SiC2N4 (Pn-3m), Pt_Si, 1 out of 8
functional: vdW-DF-C09
M_tot per cell: 4 μ_B
max. atomic spin moment m_s: 1.628 μ_B

V5Mo3 (P4/mmm), Nb_Mo (site 2 of 2), 1 out of 12
functional: PBEsol
ΔE_sub: 0.48 eV

Y6FeIn2 (P-62m)
functional: PBEsol+DMFT
maximum long-time d-shell magnetic moment in the paramagnetic phase: 0.375 μ_B
maximum short-time (τ = 0) d-shell moment: 1.847 μ_B

Cs2RbFeF6 (Fm-3m), Cd_Fe, 1 out of 4
functional: PBEsol
a-axis length: 9.274 Å
mean distance between the dopant and its 6 nearest neighbours: 2.221 Å
change in average atomic volume: 2.938 %